DFT results

- Mg2SeTe (space group P4/mmm): MGGAC m_e* 0.27 mₑ
- CrF₆InSn (space group P3, trigonal): rVV10 m_e* 1.16 mₑ
- CaGa₂NP₃Si (space group Cm, monoclinic): PBEsol m_e* 0.18 mₑ
- Bi₂CdSr₂ (space group Cmc2₁, orthorhombic): TASK m_e* 0.10 mₑ
- SrCaMgN6C6O6 (space group R3): HISS (remark: doubtful) m_e* 1.67 mₑ
- C₂Hg₂NP₃ (space group P2₁, monoclinic): HSE06 m_e* 0.45 mₑ
- Ag₂HfRb₂S₄ (space group C222, orthorhombic): HLE17 m_e* 0.53 mₑ
- AuGeP (space group R3m, rhombohedral): LDA m_e* 0.15 mₑ
- ZnIn2SSe3 (space group P1): PBEsol m_e* 0.12 mₑ
- AsCa₂K₂P (space group P4mm, tetragonal): LDA m_e* 0.27 mₑ
- NaCl-type cesium fluoride, +0.75% (001) biaxial strain: r2SCAN+SOC m_e* 0.42 mₑ
- Hf4Se7S (space group Cm): BEEF-vdW m_e* 0.57 mₑ